Calculated properties

Within HSE06 ΔSCF on r2SCAN geometries, an In atom (with a share of the trapped electrons; neighbours O at 2.08, 2.22 and 2.26 Å; nearest metal In at 2.93 Å; 3.18 Å from the defect) at interstitial H (charge -1; as a hydroxyl; nearest metals In at 2.4 Å, In at 2.6 Å, In at 2.6 Å, In at 2.9 Å and In at 2.9 Å) in amorphous In$_2$O$_3$ (a-In$_2$O$_3$) (remark: not checked against measurements; a learned potential made the glass; it may ionize in a larger cell; metals trap two of the electrons, and in HSE06 such forms are almost never as stable as charge +1; includes a lasting rearrangement of the glass; without the cell's charged background, about 0.2 eV higher per unit of positive charge) is found to have a core-level In 3d binding-energy shift (relative to its element's mean in the defect-free film) of -0.32 eV. An In atom (with a share of the trapped electrons; neighbours O at 2.08, 2.21, 2.22 and 2.32 Å; nearest metal Zn at 2.71 Å; 2.45 Å from the defect) at an O vacancy holding one H (charge -1; as H on metal; the missing O was bonded to 2 In and 1 Ga; nearest metals Ga at 2.0 Å, In at 2.4 Å, In at 2.4 Å, Zn at 3.1 Å and Ga at 3.1 Å) in amorphous In-Ga-Zn oxide (In:Ga:Zn = 2:1:3) was studied in LAK ΔSCF on r2SCAN geometries (remark: not checked against measurements; a learned potential made the glass; it may ionize in a larger cell; metals trap two of the electrons, and in HSE06 such forms are almost never as stable as charge +1; includes a lasting rearrangement of the glass; without the cell's charged background, about 0.2 eV higher per unit of positive charge), where its core-level In 3d binding-energy shift (relative to its element's mean in the defect-free film) equals -0.33 eV. Within LAK ΔSCF on r2SCAN geometries, an In atom (neighbours O at 2.06, 2.08, 2.11, 2.18 and 2.18 Å; nearest metal Zn at 3.24 Å; 2.16 Å from the defect) at an O vacancy (charge +2; the missing O was bonded to 2 In and 2 Ga; nearest metals In at 2.2 Å, Ga at 2.3 Å, Ga at 2.4 Å, In at 2.7 Å and Ga at 3.3 Å) in amorphous InGaZnO4 (remark: not checked against measurements; a learned potential made the glass; without the cell's charged background, about 0.2 eV higher per unit of positive charge) is found to have a core-level In 3d binding-energy shift (relative to its element's mean in the defect-free film) of 0.36 eV. An In atom (neighbours O at 2.12, 2.17, 2.18, 2.21 and 2.39 Å; H at 1.82 Å; nearest metal Ga at 3.15 Å; 1.82 Å from the defect) at an O vacancy with one H 2.6 Å away (charge -1; as H on metal; the missing O was bonded to 3 In; the metals nearest to the vacant site are In at 1.9 Å, In at 2.2 Å, In at 2.3 Å, In at 2.9 Å and Zn at 3.2 Å) in amorphous multicomponent oxide with In, Ga and Zn cations in a mole ratio of 10:1:1 was studied in r2SCAN ΔSCF (remark: not checked against measurements; a learned potential made the glass; it may ionize in a larger cell; metals trap two of the electrons, and in HSE06 such forms are almost never as stable as charge +1; without the cell's charged background, about 0.2 eV higher per unit of positive charge), where its core-level In 3d binding-energy shift (relative to its element's mean in the defect-free film) equals -0.35 eV.